Compound  Space group  System  Method  Remark  Electron affinity [eV]  lab value
InBPSb(11-20) surface  P3m1  3.9 Å film  PBE0@PBE  -  3.70  -
Ge3Si  C2/m  (100) surface, 19.5 Å film, hydrogen-capped  r²SCAN+rVV10  -  3.61  -
cubic BP(110) surface  -  6.4 Å film  PBEsol  -  5.21  -
SnSb2Te4  R-3m  sheet, 2 layers  PBE+D2  -  4.29  -
brookite TiO2  Pbca  (010) surface, 13.8 Å film  PBE  -  5.55  TiO2 (phase not stated): electron affinity 3.9 eV
Zn4S2SeTe  Cm  (010) surface, 8.1 Å film  PBE  -  3.69  -
Ge<sub>2</sub>PBr  -  Va<sub>Ge</sub> (q = 0) center (5-fold site) in a sheet, under +2% of biaxial strain in its plane, 32-atom cell  PBE  doubtful  5.25  -
ordered K<sub>0.5</sub>Na<sub>0.5</sub>I(11-20) surface  R-3m  7.1 Å film  PBEsol  -  2.04  -
AlN(10-10) surface  -  5.4 Å film  PBE+D3(BJ)  -  3.20  AlN (P63mc): electron affinity 1.9 eV
ordered Cd<sub>0.4</sub>Hg<sub>0.6</sub>Se<sub>0.2</sub>Te<sub>0.8</sub>(100) surface  Imm2  6.8 Å film  PBE  -  4.07  -
ordered Cd<sub>0.5</sub>Hg<sub>0.5</sub>S<sub>0.5</sub>Te<sub>0.5</sub>(11-20) surface  P3m1  8.7 Å film  LDA  -  4.64  -
LaOBiS<sub>2</sub>  -  free-standing 2D crystal  PBEsol+D3(BJ)  -  4.50  -
HfGeO4  Cmmm  (100) surface, 9.7 Å film  PBE  -  7.19  -
orthorhombic MgSiN<sub>2</sub>(010) surface  -  13.0 Å film  LAK  -  2.25  -
ordered PbSe<sub>0.6</sub>Te<sub>0.4</sub>(100) surface  C2/m  12.9 Å film  PW91  -  4.09  -
ordered Hf<sub>0.5</sub>Zr<sub>0.5</sub>O<sub>2</sub>  -  free-standing 2D crystal  optB88-vdW  -  3.58  -